HfZr3VN5 (space group I4mm), neutral Zr vacancy (site 2 of 3), 50-atom cell, from the pure elements
functional: SevenNet-l3i5 (machine-learned potential)
remark: not the ground state
defect formation energy: 2.60 eV